Computed values

Crystal	Case	Theory	Remark	Shortest edge of the pseudocubic cell [Å]	Middle edge of the pseudocubic cell [Å]	Longest edge of the pseudocubic cell [Å]
antipolar HfO2 (Pbca) with La at 6.25% of cation sites and 1.56% of O sites left vacant for charge compensation, dopants filling neighbouring cation planes sequentially, planes normal to b of the polar phase	σ = 0, Hf30La2O63 supercell	r2SCAN	not checked against measurements	5.039	5.107	5.264
Sc/Mo co-doped tetragonal Hf0.5Zr0.5O2 (P42/nmc) with 12.5% Sc and 6.25% Mo on the cation sites	σ = 0, single SQS configuration, Hf13Zr13Sc4Mo2O64	LDA	not checked against measurements	5.009	5.028	5.095